Simulation summary

Compound; Space group; System; Theory; Remark; Result
molecular O2 interstitial defect in amorphous GaZnO (Ga/Zn = 2/1); -; at a void-edge site hosting molecular O2 (S = 1) at q = 0, neither O coordinated to a metal, EF = EC, O2 gas reference; r2SCAN; "a learned potential made the glass; not checked against measurements, and a related check on crystals missed; without dispersion; one site in one model"; "formation energy (charge 0) 0.06 eV; formation energy (charge -1) -0.23 eV; formation energy (charge -2) -0.76 eV"
HF on an a-InGaZnO4 surface with an OH density of 6.9 nm⁻²; -; coverage 0.86 per nm², reacted: split into F (on Ga) and H (on O), 1 F-H bond opened; ωB97M-V//r²SCAN+rVV10; "not checked against measurements; one small patch, and a learned potential made the glass; the surface is metastable, as it has a lower form; other products may be lower"; reactive adsorption energy from the gas (negative if exothermic) -1.66 eV
amorphous indium-zinc oxide (1:3 In:Zn); -; Zn atom (bonded to 4 O at 1.94 to 2.03 Å) (the higher in coupling of 2 such), defect-free quenched configuration #1; LAK on r²SCAN geometries; "such values missed their lab check; a learned potential made the glass"; quadrupole coupling C_Q of ⁶⁷Zn 20.6 MHz
amorphous In2O3; -; "In atom (bonded to 6 O; 3.52 Å from the defect) at an O vacancy holding two H (charge +2; as one H on metal and a hydroxyl; the missing O was bonded to 4 In; nearest metals In at 2.0 Å, In at 2.1 Å, In at 2.7 Å, In at 2.8 Å and In at 3.8 Å)"; LAK on r²SCAN geometries; "such values missed their lab check, which had only other elements; a learned potential made the glass"; quadrupole coupling C_Q of ¹¹⁵In -79 MHz
the gas-phase reaction Mo(OiPr)5 → MoH(OiPr)4 + Me2CO; -; -; PBE0-D3(BJ); -; "magnitude of the transition state's imaginary frequency 226 cm-1; C-H distance in the transition state (breaking bond) 1.904 Å; Mo-O distance in the transition state (breaking bond) 2.287 Å; Mo-H distance in the transition state (forming bond) 1.761 Å"
gas-phase reaction CoCp(CO)2 → CoCp(CO) + CO; -; -; r²SCAN+rVV10//PBE0-D3(BJ); the same calculation in ωB97M-V missed its lab check; reaction enthalpy at 298 K 193.5 kJ/mol
tetragonal TiTaN2; I41/amd; lithium at the tantalum position (LiTa), ordered phase of the alloy; r2SCAN; not checked against measurements; solution energy (against bulk Li and bulk Ta) -1.66 eV
reaction Mo((CH3)3CN)2Cl2(g) → Mo(s) + 2 CH3C(CH2)CH3(g) + Cl2(g) + H2(g) + N2(g); -; -; rev-vdW-DF2; this method missed its lab check, putting depositions too far uphill; "electronic reaction energy 4.66 eV; reaction free energy with each gas at 1 bar (200 °C) 1.44 eV; reaction free energy with each gas at 1 bar (300 °C) 0.86 eV; reaction free energy with each gas at 1 bar (400 °C) 0.29 eV"
substitutional Bi_Ba at the 180° domain boundary on (100) in tetragonal BaTiO3; -; a and b fixed to the SrTiO3 lattice, q = +1, defect site (0, 0, 0) in the paraelectric reference cell, 65 Å² of wall per defect, wall kept planar as it moves; LDA on r²SCAN+rVV10 geometries; "not checked against measurements; may not be converged with the cell's length"; barrier for the same area of wall without the defect 0.350 eV
hydroxylated α-Al2O3(0001), with 15.3 bridging OH per nm²; -; "band of the O-H stretch of OH bonded to two Al (the higher in wavenumber of 2 such; 2 modes per cell) at the reacting site before the step O-H* + SiH2Cl2 → O-SiH2Cl* + HCl, 1.4 nm² cell"; rev-vdW-DF2; not checked against measurements; infrared intensity (per cell, field normal to the surface) 20 km/mol
an isolated pair of neutral Mg and Sb atoms; -; lowest electronic state found, classical scattering by the repulsive part of the potential, by centre-of-mass energy; scalar-relativistic r²SCAN; "not checked against measurements; the basis may hold a barely bound electron too tightly"; momentum-transfer cross section (at 3000 eV) 0.537 Å²
cubic hafnium(III) nitride; Fm-3m; hydrogen hopping between interstitial positions, ignoring quantum-mechanical tunneling; r²SCAN+rVV10 + harmonic transition-state theory on rescaled r²SCAN geometries and vibrations; not checked against measurements; "log10 of the diffusivity in m²/s (100 °C) -26.0; log10 of the diffusivity in m²/s (400 °C) -17.0; log10 of the diffusivity in m²/s (800 °C) -12.8; activation energy of diffusion (Arrhenius slope at 400 °C) 1.50 eV; log10 of the diffusion prefactor D0 in m²/s (400 °C) -5.8"
the gas-phase ion-pair formation e⁻ + GeF2Cl → GeF2⁺ + Cl⁻ + e⁻; -; -; ωB97M-V//ωB97X-D3(BJ); not checked against measurements; thermochemical threshold energy at 0 K 9.51 eV
the gas-phase dissociative electron attachment e⁻ + AlMe(CF3) → AlMe + CF3⁻; -; -; r²SCAN-D4//ωB97X-D3(BJ); not checked against measurements; thermochemical threshold energy at 0 K 0.46 eV
isolated neutral Hf–Os atom pair; -; pair energy minus the sum of the isolated-atom energies, lowest state found; scalar-relativistic ωB97M-V; not checked against measurements; "interaction energy (0.45 Å apart) 7241.4 eV; interaction energy (0.5 Å apart) 5087.4 eV; interaction energy (0.6 Å apart) 2572.8 eV; interaction energy (0.7 Å apart) 1384.1 eV; interaction energy (0.8 Å apart) 779.4 eV; interaction energy (0.9 Å apart) 449.5 eV"
Rh(Me-amd)(CO) adsorbed on Rh(111); -; Me-amd: N,N'-dimethylacetamidinate; r²SCAN+rVV10//rev-vdW-DF2; "the same calculation in rev-vdW-DF2 missed its lab check; the slab's lower magnetic state isn't used"; formation energy (against Rh(s), CH4(g), NH3(g), H2O(g) and H2(g)) 4.98 eV
an isolated pair of neutral Ti and Pb atoms; -; lowest electronic state found; scalar-relativistic r²SCAN; -; "highest occupied orbital energy (0.3 Å apart) -5.37 eV; highest occupied orbital energy (0.35 Å apart) -5.43 eV; highest occupied orbital energy (0.4 Å apart) -3.76 eV; highest occupied orbital energy (0.45 Å apart) -3.93 eV; highest occupied orbital energy (0.5 Å apart) -3.95 eV; highest occupied orbital energy (0.6 Å apart) -4.26 eV"
Ir(111) with its terrace covered by 3.9 Br per nm²; -; etch step *IrBr + *Br → IrBr2(g) (the Ir is an adatom, and takes Br from the terrace), 1.02 nm² supercell; r²SCAN+rVV10; "not checked against measurements; the open-shell product is less sure"; "reaction energy (to the separated products) 4.61 eV; desorption energy of the gaseous product 4.71 eV"
amorphous indium-gallium oxide (2:1 In:Ga); -; "O atom (of a hydroxyl; neighbours Ga at 1.92 Å (which has 5 O), In at 2.11 Å (6 O); H at 0.967 Å; 0.97 Å from the defect) at interstitial H (charge -1; as a hydroxyl; nearest metals Ga at 2.4 Å, In at 2.6 Å, In at 2.6 Å, Ga at 2.8 Å and In at 2.9 Å)"; r2SCAN; "such values missed their lab check; a learned potential made the glass; metals trap two of the electrons, and in HSE06 such forms are almost never as stable as charge +1"; "quadrupole coupling C_Q of ¹⁷O -6.82 MHz; field-gradient asymmetry η 0.79"
reaction of H3PO4 with Ga(OH)2(H2O)–AsH2 (model compound for GaAs) that cleaves the Ga–As linkage in aqueous solution; -; no further explicit waters, etchant at 1 mol/L, a path on which the metal first binds the new group; ωB97M-V/SMD//B3LYP-D4; "this method missed its lab check; the metal has fewer neighbors than in many solids, so may react far more easily than its film; the metal may hold too few waters; ωB97M-V's barriers on metals are below measured ones"; "gas-phase electronic part of the Gibbs energy barrier at 25 °C 121.2 kJ/mol; continuum solvation part of the Gibbs energy barrier at 25 °C -34.2 kJ/mol; zero-point part of the Gibbs energy barrier at 25 °C -14.8 kJ/mol; thermal enthalpy part of the Gibbs energy barrier at 25 °C -1.3 kJ/mol; entropic (-TΔS) part of the Gibbs energy barrier at 25 °C 3.3 kJ/mol"
AlCl3 adsorbed on a bare In0.5Ga0.5As(110) slab; -; molecular adsorbate, areal density 0.69 nm⁻²; r²SCAN+rVV10; the alloy is an ordered stand-in; "net Bader charge on the adsorbate -0.03 e; vacuum level shift on adsorption 0.46 eV"
NH2/NH-terminated β-Si3N4(0001) (6.0 NH2 nm⁻², 6.0 NH nm⁻²); -; "gain peak (mostly the symmetric N-H stretch of hydrogen-bonded NH2 bonded to Si) in the infrared difference spectrum (after less before, reacting groups only, field normal to the surface, 20 cm-1 line width) of the step N-MoF5* + N2H4 → N-MoF4(NHNH2)* + HF (earlier: MoF6 binds at N-H and loses F as HF; one surface proton had also moved), 1.5 nm² surface cell"; r²SCAN+rVV10; "not checked against measurements; the product may have lower forms"; infrared intensity gained (per cell, as that of one line of the same height) 22 km/mol
reaction GeCl3(OCH2CF3)(g) + e⁻ → GeCl2(OCH2CF3)⁻(g) + Cl(g); -; -; B2GP-PLYP-D3(BJ)//ωB97X-D3(BJ); not checked against measurements; thermochemical threshold energy at 0 K -0.09 eV
Pt2Si; I4/mmm; (101) top surface, current along [010], single crystal with fully diffuse surfaces; r²SCAN + a Boltzmann size-effect model; "not checked against measurements; its bulk resistivity comes from a calculation that missed its lab check"; "square-wire resistivity at 295 K (5 nm wide) 43.7 μΩ cm; square-wire resistivity at 295 K (10 nm wide) 24.2 μΩ cm; square-wire resistivity at 295 K (20 nm wide) 14.3 μΩ cm"